Ca2NF in No. 227 | r2SCAN meta-GGA | bulk modulus B0: 76 GPa
CaZrO3 in No. 148 | r2SCAN meta-GGA | bulk modulus B0: 138 GPa [measured: CaZrO3 (Pnma): bulk modulus = 154 GPa]
CoRuAl2 in No. 123 | r2SCAN meta-GGA | bulk modulus B0: 177 GPa
La4GaAsSe2 in No. 10 | r2SCAN+rVV10 | bulk modulus B0: 65 GPa
TbCrO3 in No. 62 | r2SCAN+U | bulk modulus B0: 209 GPa
LaZr2Ir2 in No. 139 | r2SCAN meta-GGA | bulk modulus B0: 132 GPa
LaZn2As2 in P-3m1 | r2SCAN meta-GGA | bulk modulus B0: 74 GPa
LaRhPdAl2 in No. 129 | r2SCAN meta-GGA | bulk modulus B0: 111 GPa